When Zr13V2Ni12Al3 (Pm) (distant dopant pair) is calculated with HISS, the density of states within about 0.4 eV of the Fermi level is 0.492 states/eV per atom, the spin polarisation near the Fermi level is -5.01 %, the net spin moment of the cell is 4.902 μB and the largest spin moment on one atom is 2.823 μB.
We ran GFN1-xTB (tight binding) on Zn substituting for Ga (3-fold site) in GaB3N2P2 (Cm) (1 in 4) and found that its density of states within about 0.4 eV of the Fermi level is 0.118 states/eV per atom.
We ran r2SCAN+rVV10+SOC on ordered BaIn0.5Ga3.5 (P-4m2) and found that its density of states within about 0.4 eV of the Fermi level is 0.262 states/eV per atom.
We ran WC on Ba_La in La2Ni2Au (Cmmm) (Ba doping level: 8.33%) and found that its density of states within about 0.4 eV of the Fermi level is 0.778 states/eV per atom.
We ran HSE03 on IrCo2Al3 (P4/mmm) and found that its density of states within about 0.4 eV of the Fermi level is 0.330 states/eV per atom, its spin polarisation near the Fermi level is -12.78 % and its largest spin moment on one atom is 1.015 μB.
When Nb_Zr in ZrCrNi4 (F-43m) (1 in every 4 substituted) is calculated with DFT-PBEsol (remark: not the ground state), the density of states within about 0.4 eV of the Fermi level is 1.048 states/eV per atom, the spin polarisation near the Fermi level is 7.54 %, the net spin moment of the cell is 17.92 μB and the largest spin moment on one atom is 3.168 μB.
When MoWO3 (R3c) is calculated with DFT-PBEsol, the density of states within about 0.4 eV of the Fermi level is 0.145 states/eV per atom and the energy of mixing from Mo2O3 and W2O3 in the R-3c structure is -10.09 meV/atom.
We ran SCAN+rVV10 on WPt2 (Immm) and found that its density of states within about 0.4 eV of the Fermi level is 0.468 states/eV per atom.
When ordered ZrSe0.75Te1.25 (Pm) is calculated with DFT (LDA), the density of states within about 0.4 eV of the Fermi level is 0.286 states/eV per atom.
When gamma′-TaCo3 is calculated with DFT-HSE06, the density of states within about 0.4 eV of the Fermi level is 0.385 states/eV per atom.
When Cr substituting for V in Mg2VO4 (Fd-3m) (1 in 4) is calculated with DFT-PBEsol, the density of states within about 0.4 eV of the Fermi level is 0.358 states/eV per atom, the spin polarisation near the Fermi level is 99.60 %, the net spin moment of the cell is 5 μB and the largest spin moment on one atom is 1.727 μB.
We ran rMS-RPBEl on a neutral Al vacancy in Heusler HfNi2Al (Fm-3m) (32-atom cell) and found that its density of states within about 0.4 eV of the Fermi level is 0.652 states/eV per atom.
When a neutral Pt vacancy in LaPtAs (P63/mmc) (24-atom cell) is calculated with DFT-PBEsol, the density of states within about 0.4 eV of the Fermi level is 0.389 states/eV per atom.
When Y5ZrSb6 (C2/m) is calculated with DFT-PBEsol, the density of states within about 0.4 eV of the Fermi level is 0.278 states/eV per atom, the shear modulus (Hill average) is 40.27 GPa, the Young's modulus (Hill average) is 101.6 GPa, the Poisson's ratio (Hill average) is 0.262, the longitudinal speed of sound in a polycrystal is 4.440 km/s and the transverse speed of sound in a polycrystal is 2.522 km/s.
When a neutral Au vacancy (next to 1 Au, 5 Hf and 4 Rh) in Hf2RhAu3 (P4mm) (24-atom cell) is calculated with DFT-HSE06, the density of states within about 0.4 eV of the Fermi level is 0.339 states/eV per atom.
We ran BEEF-vdW on Sn_Al in Co2NiAl (P4/mmm) (1 in every 8 substituted) and found that its density of states within about 0.4 eV of the Fermi level is 1.126 states/eV per atom, its spin polarisation near the Fermi level is -66.52 %, its net spin moment of the cell is 22.13 μB and its largest spin moment on one atom is 1.359 μB.